Simulation summary

amorphous In-Ga-Zn oxide (In:Ga:Zn = 2:1:2), O atom (bonded to 1 In, 1 Ga and 1 Zn; 2.83 Å from the defect) at an O vacancy holding one H (charge -1; as H on metal; the missing O was bonded to 2 In, 1 Ga and 1 Zn; nearest metals Zn at 1.9 Å, In at 2.0 Å, In at 2.5 Å, Ga at 2.6 Å and Zn at 3.2 Å) by HSE06 on r2SCAN geometries (remark: such values missed their lab check; a learned potential made the glass; metals trap two of the electrons, and in HSE06 such forms are almost never as stable as charge +1) => C_Q(¹⁷O) 4.98 MHz